Within r²SCAN+U with 3 eV on Ce, the (111) surface of Rb<sub>2</sub>CeMnO<sub>4</sub> (#10) (on: anion, u: Ce 3) is found to have an adsorption energy of atomic hydrogen on a surface anion of -0.84 eV.
ordered V<sub>5</sub>Ge<sub>1.5</sub>Si<sub>1.5</sub> (#42) was studied in r2SCAN, where its modulus of elasticity in shear equals 123 GPa and its modulus of elasticity equals 292 GPa.
Within r²SCAN+rVV10, Zr<sub>4</sub>CN<sub>3</sub> (#166) is found to have a modulus of elasticity in shear of 170 GPa and a modulus of elasticity of 417 GPa.
Within the study of doping limits (r²SCAN, against HSE06's band edges), ErSbO<sub>4</sub> (#2) is found to have an n-type doping limit below the conduction band minimum of 0.05 eV and an E<sub>F</sub> − E<sub>V</sub> at the p-type doping limit of 1.66 eV.
Within r2SCAN, the (130) surface of V<sub>20</sub>FeSi<sub>4</sub>C<sub>7</sub> (#35) is found to have an E<sub>surf</sub> of 2.95 J/m².
Lu<sub>3</sub>CuO<sub>6</sub> (#2) was studied in r²SCAN+U, where its net magnetization equals 0.00 Bohr magnetons per atom.
Within r²SCAN+rVV10, GeNb<sub>3</sub>Te<sub>6</sub> (#62) (remark: the magnetic order is undecided) is found to have a net magnetization of 0.00 Bohr magnetons per atom.
MnGaB (#65) was studied in r2SCAN, where its maximum atomic magnetic moment μ<sub>max</sub> equals 2.45 μ_B, its magnetic polarization J equals 0.00 T, its magnitude of the spin polarization at the Fermi level equals 0.00 % and its energetic preference for ferromagnetism over the lowest-lying alternative ordering equals -8 meV per magnetic atom.
Ti<sub>3</sub>Sn<sub>7</sub>O<sub>20</sub> (#65) was studied in r2SCAN, where its ion-clamped dielectric constant (r²SCAN) equals 4.79.
BiInO<sub>4</sub> (#13) was studied in HSE06, where its calculated smallest direct gap equals 1.18 eV.
Os<sub>2</sub>Zn<sub>2</sub>B (#63) was studied in r2SCAN, where its cell volume per atom equals 12.6 Å³ per atom.
Within RPBE, ordered Ta<sub>0.2</sub>Nb<sub>0.8</sub>C (#71) is found to have a ΔE_H (RPBE) of 0.16 eV, an OH adsorption energy (RPBE) of -0.628 eV and a RPBE adsorption energy of H relative to that of OH of 0.79 eV.